First-principles data

## (111) facet of Cu (200 °C, 100 Pa)
Our DFT code (PBE) results
remark: counted from water less hydrogen
energy of O(ads): 0.96 eV

## Pd/Ir/Ru(0001) under −1.5% strain at 25 °C and 10 Pa
RPBE results
remark: counted from water less hydrogen
energy of O(ads): 1.84 eV

## rhodium (111) with an overlayer of platinum (strain +1%, temperature 150 °C, pressure 10000 Pa)
Our DFT code (PBE) results
remark: counted from water less hydrogen
energy of O(ads): 1.85 eV

## Au3In/Ag(111), 250 °C, 1 Pa
Our DFT code (PBE) results
remark: counted from water less hydrogen
energy of O(ads): 2.35 eV

## osmium (0001) facet at a temperature of 400 °C, a pressure of 10000 Pa and a strain of +2%
Our DFT code (PBE) results
remark: counted from water less hydrogen
energy of O(ads): -0.21 eV

## Pt on Ru(0001) at 10000 Pa and 260 °C
RPBE results
remark: counted from water less hydrogen
energy of O(ads): 2.26 eV

## Pt/Ir/Au(111) under +1.7% strain at 70 °C and 100 Pa
RPBE results
remark: counted from water less hydrogen
energy of O(ads): 1.09 eV

## Cu on Ru(0001) at 100 Pa and 80 °C
Our DFT code (PBE) results
remark: counted from water less hydrogen
energy of O(ads): 0.66 eV

## Pt/Ir(111), 40 °C, 10000 Pa
VASP (RPBE) results
remark: counted from water less hydrogen
energy of O(ads): 1.87 eV

## Ru(0001) with a top layer of Ru$_{3}$Pd (temp. 150 °C, pressure 100 Pa)
Our DFT code (PBE) results
remark: counted from water less hydrogen
energy of O(ads): -0.34 eV

## iridium (111) with an overlayer of copper (strain −1%, temperature 150 °C, pressure 10000 Pa)
Our DFT code (PBE) results
remark: counted from water less hydrogen
energy of O(ads): 0.57 eV